Q: What does HSE06 on r2SCAN+rVV10 geometries give for Mn-doped wurtzite ZnO with Mn on 25% of cation sites (zero pressure, one Zn36Mn12O48 SQS) (remark: this method missed its lab check; an electronic state is unsure; a structure has almost no gap, so the k-mesh may be too coarse)?
A: The calculated energy band gap (counting any defect levels) is 1.18 eV.

Task: estimate the HSE06 on r2SCAN+rVV10 geometries result for magnesium- and hafnium-codoped wurtzite AlN, with 16.7% and 16.7% of cation sites occupied, respectively (film orientation (0001), biaxial strain +2%, one Al32Mg8Hf8N48 SQS, switching path: uniform, via layered hexagonal).
Answer: calculated energy band gap (at the transition state) 1.98 eV

Task: estimate the HSE06 on r2SCAN+rVV10 geometries result for magnesium- and tantalum-codoped wurtzite AlN, with 25% and 12.5% of cation sites occupied, respectively (film orientation (0001), biaxial strain -3%, one Al30Mg12Ta6N48 SQS, switching path: uniform, via layered hexagonal).
Answer: calculated energy band gap (at the transition state) 1.68 eV

Task: estimate the r2SCAN+rVV10 result for centrosymmetric orthorhombic Pbcn HfO2 with La on 6.25% of the cation sites, O vacancies compensating the dopants on 1.56% of the O sites and uncompensated O vacancies on 1.56% of the O sites (zero pressure, one Hf30La2O62 SQS) (remark: not checked against measurements).
Answer: calculated energy band gap (counting any defect levels) 1.78 eV

Q: What does HSE06 on r2SCAN+rVV10 geometries give for polar orthorhombic (Pca21) HfO2 with Cr on 12.5% of the cation sites and compensating vacancies on 3.12% of the O sites (stress-free, one quasi-random Hf28Cr4O62 cell) (remark: not checked against measurements)?
A: The calculated energy band gap (counting any defect levels) is 3.97 eV.

Task: estimate the r2SCAN+rVV10 result for perovskite-type CaTiO3 in which sodium replaces 2 of the calcium atoms and niobium replaces 2 of the titanium atoms in 8 formula units (single SQS, zero stress, space group P1) (remark: not checked against measurements).
Answer: calculated energy band gap 2.81 eV

Q: What does DFT-LDA give for 6-layer WSe2 with AbA BcB AbA BcB CaC AbA stacking (atomic planes listed from the bottom, A/B/C for anions and a/b/c for cations) (remark: not checked against measurements)?
A: The calculated energy band gap is 0.92 eV.

Q: What does r2SCAN meta-GGA give for the polar Pca2₁ phase of ZrO2 with 6.25 cat.% Lu and compensating vacancies on 1.56% of O sites (ε_xx = ε_yy = 0% referred to the polar phase's (001) plane, this phase's own lowest-energy orientation, one SQS realization, Zr30Lu2O63) (remark: not checked against measurements)?
A: The calculated energy band gap (counting any defect levels) is 3.80 eV.

Q: What does HSE06 on r2SCAN+rVV10 geometries give for a PtSe2-supported PtSSe layer (S-Pt-Se upward) in AbC AcB registry (stacking written from the bottom layer up, anion sites capitalized, lattice mismatch fully accommodated by strain) (remark: not checked against measurements)?
A: The calculated energy band gap is 1.19 eV.

Task: estimate the HSE06 on r2SCAN+rVV10 geometries result for the polar Pca2₁ phase of HfO2 with 12.5 cat.% Sc and compensating vacancies on 3.12% of O sites (ε_xx = ε_yy = -2% referred to the polar phase's (001) plane, this phase's own lowest-energy orientation, one SQS realization, Hf28Sc4O62) (remark: not checked against measurements).
Answer: calculated energy band gap (counting any defect levels) 5.41 eV

Task: estimate the HSE06 on r2SCAN+rVV10 geometries result for a bilayer of GaSe-type GaInTe2 (Te-In-Ga-Te from the bottom) on GaSe-type GaInTe2 (Te-Ga-In-Te from the bottom) in AbbA CbbC stacking (atomic planes listed from the bottom, A/B/C for anions and a/b/c for cations) (remark: not checked against measurements).
Answer: calculated energy band gap 1.62 eV

Task: estimate the HSE06 on r2SCAN+rVV10 geometries result for a SnSe2-supported SnSSe layer (Se-Sn-S upward) in AbC AcB registry (stacking written from the bottom layer up, anion sites capitalized, lattice mismatch fully accommodated by strain) (remark: not checked against measurements).
Answer: calculated energy band gap 1.38 eV

Q: What does HSE06 on r2SCAN+rVV10 geometries give for non-polar orthorhombic (Pbcn) HfO2 with Sc on 6.25% of the cation sites and H on 3.12% of the anion sites (stress-free, one quasi-random Hf30Sc2O62H2 cell) (remark: not checked against measurements)?
A: The calculated energy band gap (counting any defect levels) is 6.34 eV.

Q: What does HSE06 on r2SCAN+rVV10 geometries give for monolayer boron phosphide on a polar monolayer of α-In2Se3-type Ga2Se3 (2×2 on √3×√3 cells, rotated by 30°, the polar layer strained to fit, the polar layer's dipole towards boron phosphide, which lies on its fourfold side) (remark: not checked against measurements)?
A: The calculated energy band gap is 0.86 eV.

Q: What does r2SCAN+rVV10 give for zinc-blende-type AlN alloyed with Li and P at cation fractions of 16.7% and 16.7%, respectively (zero pressure, one Al32Li8P8N48 SQS) (remark: the same calculation in HSE06 missed its lab check)?
A: The calculated energy band gap (counting any defect levels) is 1.90 eV.

Q: What does r2SCAN meta-GGA give for Mg-doped tetragonal (P42/nmc) Hf0.5Zr0.5O2 with Mg on 6.25% of cation sites and compensating vacancies on 3.12% of O sites (ε_xx = ε_yy = -2% referred to the polar phase's (111) plane, this phase's own lowest-energy orientation, one SQS realization, Hf15Zr15Mg2O62) (remark: not checked against measurements; the tetragonal cell is distorted, and is tetragonal only on average)?
A: The calculated energy band gap (counting any defect levels) is 4.66 eV.

Q: What does HSE06 on r2SCAN+rVV10 geometries give for a rocksalt (RS) AlN supercell with 6.25 substitutional Ca atoms per 100 cation sites and 2.08 compensating vacancies per 100 N sites (zero pressure, one Al45Ca3N47 SQS) (remark: this method missed its lab check)?
A: The calculated energy band gap (counting any defect levels) is 2.31 eV.

Task: estimate the optB86b-vdW result for an antiparallel bilayer of MgCl2 on ZrS2 in AbC AcB stacking (sites lettered from the bottom, anions in capitals, strained to a common lattice) (remark: not checked against measurements).
Answer: calculated energy band gap 1.08 eV

Q: What does r2SCAN+rVV10 give for monoclinic P21/c Hf0.25Zr0.75O2 doped with 6.25% Ti on the cation sites (zero pressure, one Zr23Hf7Ti2O64 SQS) (remark: not checked against measurements)?
A: The calculated energy band gap (counting any defect levels) is 3.40 eV.

Q: What does r2SCAN meta-GGA give for ZnS in the flat-layer P6_3/mmc-type hexagonal structure (planarity imposed), 50% of cation sites occupied by Cd (zero pressure, one Zn24Cd24S48 SQS) (remark: the same calculation in HSE06 missed its lab check)?
A: The calculated energy band gap (counting any defect levels) is 1.84 eV.

Q: What does r2SCAN+rVV10 give for the polar Pca2₁ phase of HfO2 with 6.25 cat.% Gd and compensating vacancies on 1.56% of O sites (ε_xx = ε_yy = +2% referred to the polar phase's (111) plane, this phase's own lowest-energy orientation, one SQS realization, Hf30Gd2O63) (remark: not checked against measurements; 4f levels left out)?
A: The calculated energy band gap (counting any defect levels) is 3.89 eV.

Task: estimate the HSE06 hybrid DFT result for Mg-doped monoclinic Hf0.25Zr0.75O2 (P21/c) with Mg on 6.25% of cation sites and charge-compensating vacancies on 3.12% of O sites (zero pressure, one Zr23Hf7Mg2O62 SQS) (remark: not checked against measurements).
Answer: calculated energy band gap (counting any defect levels) 5.21 eV

Q: What does HSE06 on r2SCAN+rVV10 geometries give for Pca2₁ HfO2 with 12.5% Y on cation sites and compensating vacancies on 3.12% of O sites, dopants filling adjacent cation planes perpendicular to the b axis in turn (σ = 0, Hf28Y4O62 supercell) (remark: not checked against measurements)?
A: The calculated energy band gap (counting any defect levels) is 5.39 eV.

Task: estimate the HSE06 on r2SCAN+rVV10 geometries result for a rutile cell of 16 TiO2 formula units in which 1 Lu and 1 Ta occupy Ti sites (lowest-energy configuration found, relaxed to zero stress, space group Cm) (remark: not checked against measurements; the rutile cell can't hold a distortion that may lower it; 4f levels left out).
Answer: calculated energy band gap 3.37 eV